Computed values

With SevenNet-l3i5 (machine-learned potential), we obtain for WS3 (tungsten trisulphide) (space group Pm-3m, #221) (remark: doubtful: it includes the strain energy of another functional's geometry) a relative energy vs. the P4/nmm polymorph of 158.6 meV/atom.